Zr3V2Sn3 (space group #193) | r2SCAN | density 7.44 g/cm³ | energy relative to competing phases 32 meV atom⁻¹ | atomization energy per atom 4.98 eV per atom | DOS at the Fermi level 0.36 per eV per atom
ScAsS3 (space group P21/m) | HSE06 | calculated smallest direct gap 1.90 eV
Tl2AgBrCl2 (space group #62) | r2SCAN with the gap of HSE06, with independent particles | imaginary part of the film's refractive index at 193 nm 1.39 | n_film(193 nm) 2.45
CsAgSe (space group #194) | r2SCAN+rVV10, harmonic | r2SCAN minimum phonon frequency ω_min over cell-doubling modes (< 0 if imaginary) 26 cm-1 | maximum Γ-point phonon frequency ω_max (r²SCAN, no non-analytic term correction) 150 cm-1 | minimum optical phonon frequency at q = 0 (r2SCAN, imaginary given as negative) 44 cm-1 | ⟨ω_ph⟩ (r2SCAN) 88 cm-1 | zero-point energy (ZPE) calculated with r2SCAN 16.4 meV atom⁻¹ | edge wavenumber ratio ν_high/ν_low for the first gap in the r2SCAN lattice vibration spectrum (1 in the absence of a gap) 1.24
Os3O8 (space group #65) | r2SCAN+rVV10 | density 8.26 g/cm³ | energy relative to competing phases 80 meV atom⁻¹ | atomization energy per atom 5.44 eV per atom | DOS at the Fermi level 0.30 per eV per atom
CdZnAsI (space group #33) | r2SCAN+rVV10 | magnetization M 0.00 μ_B/atom
NaMnInF6 (space group P42nm) | r2SCAN+U | bulk modulus 69 GPa
MnNiAl2 (space group Pmma) | r2SCAN | shear modulus G 67 GPa | tensile modulus 168 GPa
Ti7MoN8 (space group R3m), (01-12) surface | r2SCAN | surface energy σ 1.41 J/m^2
ordered Hf0.5Zr0.5O2 (space group #51) | HSE06 | calculated E_gap 5.69 eV
(010)-oriented CoAl5Te3O18 surface (space group #35), without spin polarization | r2SCAN | ionization energy 7.16 eV
SnP2O7 (space group #176) | a calculation of effective masses (r2SCAN on HSE06's structure, without spin-orbit coupling) | conduction-band density of states effective mass 0.61 m₀ | hole density-of-states effective mass 7.63 m₀ | avg. m_h* 3.69 m₀ | smallest vertical gap to the next band up among states near the conduction band edge 0.66 eV | electron effective mass in the lightest direction 0.51 m₀ | maximum directional electron effective mass 0.68 m₀
Cu2WSe4 (space group #121) | HSE06 | magnetization M 0.00 μ_B/atom
CsCl3 (space group #166) | HSE06+D3 | calculated E_gap 4.02 eV
WMoS4 (space group P-6m2), carriers: holes | PBEsol, with HSE06's band energies | full-matrix-element hole mobility along the axis where it is largest 1000 cm²/(V s) | basal-plane hole mobility 1000 cm²/(V s) | c-axis hole mobility (tetragonal, trigonal or hexagonal crystal) 440 cm²/(V s) | weighted hole mobility μ(m*_DOS/m_e)^(3/2) 380 cm²/(V s) | momentum relaxation time τ_m for holes 290 fs | p-type Seebeck coefficient magnitude predicted by that model for 10¹⁸ carriers/cm³ 370 uV/K
(10-11)-oriented AsPO4 surface (space group #146) | r2SCAN+rVV10 (remark: may be polar) | surface energy σ 1.80 J/m^2